Computed values

r²SCAN run on monoclinic F₆InKRb₂ finished: modulus of rigidity (G) = 13.3 GPa, tensile modulus = 35.7 GPa, ν = 0.34, crystal density = 3.88 g/cc, bulk modulus of elasticity = 37.4 GPa, universal anisotropy factor AU = 0.77
r²SCAN run on tetragonal CeIr₂Si₂ in P4/nmm finished: average Bader volume of Ce = 18.4 Å³, average Bader volume of Ir = 22.6 Å³, average Bader volume of Si = 10.8 Å³
r2SCAN+rVV10 shifted to the HSE06 gap run on monoclinic HoK₂LaS₄ in P2/m finished: n(589 nm, E ⊥ ab) = 2.16, n (E ∥ b, λ = 589 nm) = 2.29, a-axis refractive index at 589 nm = 2.30
r²SCAN run on orthorhombic PSc₂Si in Cmcm finished: plasma frequency = 3.04 eV, r.m.s. Fermi speed = 4.67 ×10⁵ m/s, ρ·λ = 25.8 ×10⁻¹⁶ Ω m², ωp,min = 2.42 eV, maximum plasma energy ħω_p = 3.84 eV, resistivity scaling figure of merit ρλ for the best axis = 15.5 ×10⁻¹⁶ Ω m²
r²SCAN run on cubic Au₂SnY in Fm3̄m finished: occupation n_5p per Sn atom = 3.0, normalized first moment of the occupied Sn 5p projected density of states about EF = -3.56 eV
r²SCAN run on orthorhombic Co₂Ga₃Y in Cmcm finished: calculated electronic band gap = 0.0 eV
r²SCAN run on trigonal GeO₆TeZn in P3̄1c finished: O quadrupolar coupling magnitude = 7.49 MHz, highest NQR transition frequency for O = 2.12 MHz
r2SCAN+U run on Sr2NiPuO6 in P21/c finished: calculated smallest direct gap = 0.98 eV, calculated SOC-corrected band gap = 0.93 eV
r²SCAN run on orthorhombic CeMnS₃Tl in Pnma finished: volume = 25 Å3/atom
r²SCAN run on ε-Hf₃N₂ finished: occupation n_5d per Hf atom = 2.6, normalized first moment of the occupied Hf 5d projected density of states about EF = -3.01 eV, occupation n_2p per N atom = 4.1, normalized first moment of the occupied N 2p projected density of states about EF = -5.51 eV
r²SCAN run on orthorhombic Al₂HfNi in Cmcm finished: CIE L* = 78, colour parameter a* = -2, yellowness (b*) = 7, C*ab = 7
r²SCAN run on orthorhombic La₂NiPaS₅ in Cmc2₁ finished: Ni–S nearest-neighbor distance = 2.22 Å, Pa–S nearest-neighbor distance = 2.62 Å, La–S nearest-neighbor distance = 2.88 Å
r²SCAN run on PdZn4 in Cmmm finished: real part of the dielectric function at 633 nm = -16, imaginary relative permittivity (2nk) at 633 nm = 24
r2SCAN+rVV10 run on monoclinic Br₆PaSr in C2/c finished: effective density of states for holes at T = 300 K = 2.7e+21 cm^-3, energy separation to the next valence band of the same spin = 0.00 eV, energy distance to the opposite-spin VBM = 2.32 eV
r2SCAN+rVV10 run on triclinic C₁₀H₉N₃O₃ in P1̄ finished: H–O nearest-neighbor distance = 0.99 Å, C–H nearest-neighbor distance = 1.08 Å, C–O nearest-neighbor distance = 1.24 Å, distance between nearest nitrogen atoms = 1.30 Å, C–N nearest-neighbor distance = 1.36 Å, distance between nearest carbon atoms = 1.37 Å
r²SCAN run on PdSe2S2 in P-1 finished: stiffness coefficient c24 = -5.7 GPa, stiffness coefficient c25 = 5.8 GPa, stiffness coefficient c26 = 6.1 GPa, stiffness coefficient c34 = -14.8 GPa, stiffness coefficient c35 = -5.1 GPa, stiffness coefficient c36 = -4.3 GPa